Calculated properties

AuCu3-type YSn3 (Pm-3m), (111) surface by r²SCAN => surface energy 0.44 J m⁻²
orthorhombic ZrIrP (Imm2, no. 44), (1 0 1) slab by r²SCAN => surface energy 2.07 J m⁻²
orthorhombic WNiOs (Ama2, no. 40), (0 0 1) slab, no spin by r²SCAN => surface energy 3.11 J m⁻²
VMo3 (P4/mmm), (110) surface by r²SCAN => surface energy 3.05 J m⁻²